Simulation summary

crystal  symmetry  case  method  remark  result
BaNb2O6  Pbam  -  r2SCAN  -  CBM effective mass 1.01 m_e
rhombohedral PbZn₃Se₃Te  R3m  -  PBEsol+D3(BJ)  -  enthalpy of formation -0.4 eV per atom
B7N5P2  I-4m2  -  r2SCAN  -  CBM effective mass 0.89 m_e
Zn5S3Te2  Imm2  -  HSEsol  -  theoretical band gap Eg 1.6 eV
orthorhombic TaIr₅  Cmmm  +0.75% biaxial strain parallel to (001)  PBEsol  -  lowest zone-centre optic mode frequency (negative when imaginary) 115.0 1/cm
tetragonal MgC₂ (magnesium acetylide)  P4₂/mnm  +1% biaxial strain parallel to (001)  r2SCAN  -  ΔE vs. the undeformed cell 1.735 meV/atom; average in-plane normal stress (+ tensile, − compressive) 2.126 GPa
trigonal KGeP  P3m1  -  PBEsol  -  elastic Debye temperature θD 307.4 K
rhombohedral B₂NP  R3m  -0.75% biaxial strain parallel to (0001)  r2SCAN  -  unit-cell edge length a 2.894 Å; unit cell dimension c 28.59 Å; ρ_calc 3.201 g/cm³; average distance from each atom to its closest neighbor 1.684 Å; shortest N–neighbor distance in the first coordination shell 1.540 Å; distance from N to its farthest first-shell neighbor 1.745 Å
rhombohedral Cd₂Fe₃Si  R3̄m  +2.4% biaxial strain parallel to (0001)  mBEEF  -  DOS within ~0.2 eV of EF 0.447 states/eV per atom; electron spin polarization in an energy window around EF -33.90 %; largest on-site spin moment 2.618 μB; average in-plane normal stress (+ tensile, − compressive) 4.664 GPa
rhombohedral Y₂In₂S  R3̄m  -1% biaxial strain parallel to (0001)  OFR2  -  theoretical band gap Eg 0.0 eV
orthorhombic NbVW₂  Cmmm  -  HSEsol  -  volume per atom 15 Å³ per atom
CaVO2H  P4/mmm  -  PBEsol  not the ground state; doubtful  bulk modulus B 161 GPa